Computed values

a (110)-oriented manganese aluminum surface (Pm-3m) (14.4 Å slab) was studied in PBEsol+DMFT, where its max. long-lived d moment (PM state) equals 3.472 μ_B and its maximum instantaneous local moment of a d shell equals 3.613 μ_B.